DFT results

crystal; system; functional; remark; result
hydroxylated (101) face of α-cristobalite SiO₂ with 4.9 OH nm⁻² present as single silanols; "band of the C-C stretch of CH2 bonded to C and Si (mixed with the C-C stretch of CH3 bonded to C; rock of CH3 bonded to C; one mode per cell) at the reacting site after the step O-H* + Si(nPr)Cl3 → O-Si(nPr)Cl2* + HCl, lateral cell size 1.6 nm²"; r2SCAN+rVV10; "such values missed their lab check in r2SCAN+rVV10; the product may have lower forms"; "harmonic frequency ω 912 cm-1; harmonic band position after H → D exchange 723 cm-1"
Si(111), with one OH on each top Si atom; band of the bend of OH bonded to Si (4 modes per cell) at the reacting site after the step O-H* + SiMe3(NMe2) → O-SiMe3* + HNMe2, 1.2 nm² cell; r2SCAN+rVV10; "an idealized termination; the product may have lower forms"; "intensity-weighted band centre (harmonic) 931 cm-1; harmonic band position after H → D exchange 684 cm-1"
bare (110)-oriented Mo; "band of the antisymmetric deformation of CH3 bonded to three Mo (the higher in wavenumber of 2 such; one mode per cell) at the reacting site before the step Me* → CH2* + H* (earlier: Me is adsorbed alone), lateral cell size 1.1 nm²"; r2SCAN+rVV10; such values missed their lab check in r2SCAN+rVV10; "harmonic frequency ω 1344 cm-1; harmonic band position after H → D exchange 973 cm-1"
a-InGaZnO₄ surface at a coverage of 6.9 OH/nm²; "band of the bend of OH bonded to Ga and Mo (the higher in wavenumber of 2 such; one mode per cell) at the reacting site after the step O-H* + MoO2Cl2 → O-MoO2Cl* + HCl, lateral cell size 1.2 nm²"; PBEsol; "such values missed their lab check in r2SCAN+rVV10; one small patch, and a learned potential made the glass; the product may have lower forms"; harmonic frequency ω 856 cm-1